First-principles data

crystal, case, method, remark, result
one Ti atom on free-standing pristine monolayer h-BN, where it lands, r2SCAN+rVV10, -, "Ti Bader charge 0.37 e; Hirshfeld atomic spin moment, Ti 3.23 μ_B; net spin magnetization 4 μ_B; shortest Ti–N distance d_min 2.49 Å; shortest Ti–B distance d_min 2.51 Å"
single Pd atom on free-standing ML 1H-MoS2 with one empty S column, -, rev-vdW-DF2 on r2SCAN+rVV10 geometries, not checked against measurements, "permeation barrier across the sheet, referenced to the landing site 3.73 eV"